DFT results

MgSnO₂ (Imma), Imm2 ordered phase | HSE06+D3(BJ) (remark: doubtful: it includes the strain energy of another functional's geometry) | relative energy E_rel (reference: Imma ordering): 0.006 meV per atom